DFT results

When a neutral Al-on-Au antisite (AlAu) in Zr2AuAl3 (R-3m, #166) (simulation box of 48 atoms) is calculated with sX-LDA, the mean density of states in a window of roughly ±0.4 eV centred on EF is 0.616 states/eV per atom.
When a neutral Bi interstitial (Bi_i) in Y4BiAs2Se (P2/m, #10) (32-atom cell, chemical potentials of the pure elements) is calculated with r2SCAN+SOC (remark: doubtful: it includes the strain energy of another functional's geometry), the formation enthalpy is 3.74 eV.
When BiSb3TeS5 (Pm, #6) is calculated with MACE-MPA-0 (machine-learned potential), the ΔH_mix relative to BiSb3S6 (P21/m) and BiSb3Te6 (P21/m) is 18.99 meV/atom.
When a Pd dopant on a Cu site (PdCu) (site 3 of 3) in Cu2C3S3 (P-1, #2) (1 of 8 replaced) is calculated with r2SCAN meta-GGA, the substitution energy E_sub is 0.06 eV.